First-principles data

AK13 predicts that a neutral Al vacancy (next to 1 As and 3 P) in monoclinic InAl₃P₃As (C2, No. 5) (48-atom cell) has a net spin moment of the cell of 1 μB and a largest spin moment on one atom of 0.157 μB. DFT (r2SCAN) predicts that MgCe (Pm-3m) (remark: doubtful) has a magnetic moment of 0.49 μB/atom.